{"formula": "aqueous reaction HF + C2H8O2Si2 (SMILES O[Si]1(O)C[SiH2]C1) → SiF(OH)2(CH2SiH2CH3)", "case": "undissociated solutes at 1 mol L⁻¹ in pure water, no explicit solvent molecules", "xc": "r²SCAN-D4/SMD//B3LYP-D4", "remark": "checked against only a few measurements; the continuum hydrates HF too weakly", "Gibbs energy of reaction at 25 °C [kJ/mol]": -196.8}
{"formula": "non-crystalline In-Ga oxide of metal composition In:Ga = 1:2", "case": "O atom (bonded to 1 In and 2 Ga; 2.43 Å from the defect) at interstitial H (charge +1; as a hydroxyl; nearest metals Ga at 2.3 Å, Ga at 2.4 Å, In at 2.5 Å, Ga at 3.0 Å and In at 3.0 Å)", "xc": "r2SCAN", "remark": "such values missed their lab check; a learned potential made the glass; the sign means little, as η is near 1", "quadrupole coupling C_Q of ¹⁷O [MHz]": -3.09, "field-gradient asymmetry η": 0.97}
{"formula": "the reaction Ni(iPr-amd)2* → Ni(iPr-amd)* + iPr-amd* on Al/Ni-terminated NiAl(110) precovered with 4.9 C2H5 per nm²", "case": "1.64 nm² cell, iPr-amd: N,N'-diisopropylacetamidinate", "xc": "harmonic transition-state theory on rev-vdW-DF2", "remark": "this method missed its lab check on clean surfaces' barriers; the barrier may be too high, as the path starts above the reactants' lowest state; may be too fast, as any rise to the separated fragments isn't counted", "log10 of the forward rate constant in s⁻¹ (200 °C)": -20.1, "log10 of the forward rate constant in s⁻¹ (300 °C)": -14.4, "log10 of the forward rate constant in s⁻¹ (400 °C)": -10.3, "log10 of the reaction probability per collision from the gas (300 °C, if the layer doesn't block it)": -25.9}
{"formula": "reaction SiH3CH3* → CH3* + SiH3* on Si-terminated C54-TiSi2(111) precovered with 10.3 CH3 per nm²", "case": "cell cross-section 1.36 nm^2", "xc": "RPBE//rev-vdW-DF2", "remark": "the layer has a lower arrangement that the search missed; the surface itself rearranges; counts from the reactant's rearranged layer; may include a further rebuilding of the surface; the barrier may be too low, as DFT didn't follow the whole path", "energy of the transition state relative to the gas-phase reactant [eV]": 3.50}
{"formula": "CH2CN/NiSi2(111) (Si-terminated, Si precoverage 15.6 nm⁻²)", "case": "cell cross-section 1.15 nm^2", "xc": "rev-vdW-DF2", "remark": "the surface itself rearranges; the layer rearranges into a lower form than its reference", "net Bader charge on the adsorbate [e]": -0.69, "work function change on adsorption [eV]": -0.11, "highest harmonic wavenumber of the adsorbate [cm-1]": 2998}
{"formula": "amorphous indium gallium zinc oxide with an atomic ratio of In:Ga:Zn = 1:4:1", "case": "Ga atom (bonded to 6 O; 3.98 Å from the defect) at an O vacancy (charge +2; the missing O was bonded to 3 Ga; nearest metals Ga at 2.4 Å, Ga at 2.8 Å, Ga at 2.9 Å, Ga at 3.2 Å and Ga at 3.3 Å)", "xc": "r2SCAN", "remark": "not checked against measurements; a learned potential made the glass; includes a lasting rearrangement of the glass; without the cell's charged background, about 0.2 eV higher per unit of positive charge; with the core hole its sign may differ", "initial-state Ga 1s binding-energy shift (relative to its element's mean in the defect-free film) [eV]": 0.13, "initial-state Ga 1s binding-energy shift (relative to the same atom without the defect) [eV]": 0.18}
{"formula": "B2Nb", "sg": "P6/mmm", "case": "Os_B center", "xc": "r2SCAN", "remark": "not checked against measurements; the ideal crystal is unstable in this method", "solution energy (against bulk Os and bulk B) [eV]": 3.49}
{"formula": "wurtzite GaN", "sg": "P63mc", "case": "Sn on Ga's site next to interstitial H, charge +1, spin 1/2, about Cs symmetry, nucleus: N with 3 Ga at 1.95 to 1.97 Å and 1 Sn at 2.08 Å, 2.08 Å from the atom with the most spin", "xc": "r²SCAN on HSE06 geometries", "remark": "this charge is never the stable one; in a test radical the isotropic part was over 25% off the all-electron value", "isotropic ¹⁴N hyperfine coupling a [MHz]": 38.2, "axial ¹⁴N hyperfine coupling b (A∥ = a + 2b) [MHz]": 6.48}
{"formula": "a Si dangling bond (backed by two Si and one O) near the interface of HfSiO4 on Si(001)", "case": "0.7 Å into the Si from interface 1, the upper (001) face of Si against HfSiO4, total charge +1, reaction: Si-H + H in a bond of the channel → bare Si + H2", "xc": "HSE06 + transition-state theory with a kT/h prefactor", "remark": "one path at one site in one model; the reactants have a lower arrangement; this method missed its lab check", "log10 of the zero-point-corrected forward rate per second (at 125 °C)": 1.9, "log10 of the zero-point-corrected forward rate per second (at 400 °C)": 6.6}
{"formula": "wet-etch step in which HF in water breaks the Al-N bond of the AlN cluster model Al(NH2)2(NH3)-NHAl(NH2)2(NH3)", "case": "3 added explicit waters, c(etchant) = 1 mol/L, via initial addition of the new group to the metal", "xc": "PBE0-D3(BJ)/SMD//B3LYP-D4", "remark": "this method missed its lab check; the change with temperature is unreliable; the metal has fewer neighbors than in many solids, so may react far more easily than its film; the metal may hold too few waters; ωB97M-V's barriers on metals are below measured ones; forms with a further bridge, which can be much lower, were left out", "log10 of the Eyring rate per bond in s⁻¹ (80 °C, 1 mol/L of etchant)": 5.4}
{"formula": "hydroxylated β-Ga2O3(010), with 5.8 terminal OH and 5.8 bridging OH per nm²", "case": "surface Ga atom (bonded to 4 O, and to O of the adsorbate; 1.9 Å below the adsorbate-free surface's top heavy atom) beside the adsorbed product of the step OH* + H2O2 → OOH* + H2O, coverage 0.73 per nm²", "xc": "HSE06 ΔSCF on r²SCAN+rVV10 geometries", "remark": "its lab check passed, but had no case like this; its calibration, in a metal, may not carry over; the product may have lower forms", "core-level Ga 2p3/2 binding energy (from the vacuum level of the adsorbate-free surface, calibrated to one measured line) [eV]": 1122.72}
{"formula": "CH3CH(CH3)OH* decomposition to CH3C(CH3)OH* and H* on the (111) face of iridium carrying 3.1 acetylacetonate groups per square nanometer", "case": "1.61 nm² cell, acac: acetylacetonate", "xc": "rev-vdW-DF2", "remark": "the layer has a lower arrangement that the search missed; the layer rearranges into a higher form than its reference, and a lower one may exist; the search may have missed a lower arrangement of the layer; a lower path, on which other bonds change too, may exist; the barrier may be too low, as DFT didn't follow the whole path", "C-H distance in the transition state (breaking bond) [Å]": 2.18, "magnitude of the transition state's imaginary frequency (rigid slab) [cm-1]": 117, "net Bader charge on the adsorbate in the transition state [e]": 0.37, "zero-point correction to the forward barrier [eV]": -0.18}
{"formula": "non-crystalline In-Ga oxide of metal composition In:Ga = 2:1", "case": "In atom (bonded to 6 O; 2.70 Å from the defect) at interstitial H (charge -1; as a hydroxyl; nearest metals Ga at 2.4 Å, In at 2.7 Å, In at 2.8 Å, Ga at 2.8 Å and In at 3.0 Å)", "xc": "r2SCAN", "remark": "such values missed their lab check, which had only other elements; a learned potential made the glass; it may ionize in a larger cell; metals trap two of the electrons, and in HSE06 such forms are almost never as stable as charge +1", "quadrupole coupling C_Q of ¹¹⁵In [MHz]": 294, "field-gradient asymmetry η": 0.33}
{"formula": "tetragonal P42/nmc phase of Hf0.5Zr0.5O2 with Al (3.12% of cation sites) and Gd (3.12% of cation sites), charge-balanced by vacancies on 1.56% of the O sublattice", "case": "fully relaxed, single Hf15Zr15AlGdO63 SQS", "xc": "LDA", "remark": "not checked against measurements", "shortest edge of the pseudocubic cell [Å]": 5.022, "middle edge of the pseudocubic cell [Å]": 5.029, "longest edge of the pseudocubic cell [Å]": 5.101}
{"formula": "gaseous MgCp(vinyl)⁺", "case": "doublet, cation of: (cyclopentadienyl)(vinyl)magnesium", "xc": "ωB97X-D3(BJ)", "shortest Mg-C distance (center to ligand) [Å]": 2.235, "longest Mg-C distance (center to ligand) [Å]": 2.263, "C-Mg-Cp angle [degrees]": 178}
{"formula": "gas-phase reaction GeHI3 + HI → GeI4 + H2", "xc": "CCSD(T)//ωB97X-D3(BJ)", "reaction enthalpy at 298 K [kJ/mol]": -64.1}